Computed values

DFT-r2SCAN predicts that hexagonal Ir-Pt-Zn compound Ir₂PtZn₆ (P6/mmm, #191) has an electrons per atom (filled shells, Ir 5d) of 8.5, a band centre from the Fermi level (filled shells, Ir 5d) of -2.64 eV, an electrons per atom (filled shells, Pt 5d) of 9.3, a band centre from the Fermi level (filled shells, Pt 5d) of -3.61 eV, an electrons per atom (filled shells, Zn 3d) of 10 and a band centre from the Fermi level (filled shells, Zn 3d) of -7.77 eV. DFT-r2SCAN gives NaInGe2O6 (C2/c) an electrons per atom (filled shells, Ge 4p) of 1.0, a band centre from the valence band top (filled shells, Ge 4p) of -3.82 eV, an electrons per atom (filled shells, O 2p) of 5.0 and a band centre from the valence band top (filled shells, O 2p) of -2.04 eV.